Computed values

| compound | space group | functional | result |
|---|---|---|---|
| orthorhombic CoHf₂Zr | Pnma | r2SCAN meta-GGA | Fermi-level DOS projected onto Hf 5d orbitals (per eV per Hf atom) 1.15; Fermi-level DOS projected onto Zr 4d orbitals (per eV per Zr atom) 1.16; Fermi-level DOS projected onto Co 3d orbitals (per eV per Co atom) 0.68 |
| tetragonal Co₈Mo | I4/mmm | r2SCAN meta-GGA | Fermi-level DOS projected onto Mo 4d orbitals (per eV per Mo atom) 2.04; Fermi-level DOS projected onto Co 3d orbitals (per eV per Co atom) 0.73 |